Calculated properties

ZrVCr4 (F-43m) | HSE | B_0 233 GPa
trigonal InAl3N2P2 (#156) | HSE | B_0 117 GPa
MgHg3Te4 (P-43m) | PET-OMAD-S (machine-learned potential) | B_0 36 GPa
tetragonal ordered Zr2As0.25P0.75 (#107) | MACE-MPA-0 (machine-learned potential) | B_0 167 GPa